According to HSE06 + one-dimensional multiphonon theory, S substituting for Si (S_Si) in 4H-silicon carbide (on the quasi-cubic site of Si, net spin 1 μB at charge -1 and 0 μB at charge -2) (remark: such values missed their lab check badly, and real capture can be far faster) has a direct NMP electron capture cross section, 300 K, charge state -1 of 8.9e-18 cm², a direct NMP electron capture cross section, 150 K, charge state -1 of 1.4e-18 cm², a direct NMP electron capture cross section, 450 K, charge state -1 of 2.2e-17 cm², an electron capture coefficient Cn at 300 K by direct multiphonon capture, initial charge state -1 of 1.7e-10 cm³/s and a local Arrhenius activation energy of the electron-capture cross-section σn at about 300 K, trap charge -1 before capture of 0.06 eV.